Task: estimate the r2SCAN+U+rVV10 result for Fr4MnCl6 (I4/mmm, #139).
Answer: volume 37 Å^3/atom

Q: What does r²SCAN give for Fe3CoB3 (Pnma, #62)?
A: The volume is 8 Å^3/atom.

Q: What does r²SCAN give for La2TiAu4O2 (Ccce, #68)?
A: The largest atom-resolved magnetic moment is 0.84 μB, the μ_0M_s is 0.00 T, the absolute spin polarisation at the Fermi level is 0.00 % and the energy gain of the FM state over the most stable alternative spin configuration is -35 meV per magnetic atom.

Q: What does r²SCAN give for SrCa3Fe4Sn12 (Pm-3n, #223)?
A: The volume is 23 Å^3/atom.

Q: What does r2SCAN+rVV10 give for Au2MoS4 (I-4, #82)?
A: The ρ is 6.15 g/cc, the decomposition energy (negative if stable) is 268 meV atom⁻¹ and the E_coh is 3.91 eV atom⁻¹.

Q: What does r2SCAN+rVV10 give for MgSiAs2 (Pna21)?
A: The modulus of elasticity in shear is 31 GPa and the modulus of elasticity in tension is 81 GPa.

Q: What does r2SCAN+U give for Sr2YGaO5 (C2/m, #12) (without spin polarization)?
A: The ρ is 5.39 g/cc.

Q: What does HSE06 give for CsTaS4 (P21, #4)?
A: The volume is 29 Å^3/atom.

Q: What does r²SCAN give for Hf3MoN6 (P21/c, #14)?
A: The volume is 11 Å^3/atom.

Q: What does r²SCAN give for LaTa7O19 (P-6c2)?
A: The calculated bandgap is 3.7 eV.

Q: What does r²SCAN give for Ca3ScTiO6 (R-3c, #167)?
A: The net magnetization is 0.0 μB/atom.

Q: What does r²SCAN give for SrFeAsO (P21/m, #11)?
A: The volume is 18 Å^3/atom.

Task: estimate the r2SCAN+rVV10 result for Cu2Hg2SnO5 (C2/c).
Answer: volume 17 Å^3/atom

Q: What does r²SCAN give for BaTi2Te4 (C2/m, #12)?
A: The compression modulus is 28 GPa.

Task: estimate the r2SCAN+rVV10 result for Ti5Ge2 (Pnma) (no spin).
Answer: ρ 5.57 g/cc, E_coh 5.21 eV atom⁻¹ and DOS at EF 0.649 per eV per atom

Q: What does r2SCAN+rVV10 give for Mg2Ti(CN2)N2 (I-4m2, #119)?
A: The volume is 13 Å^3/atom.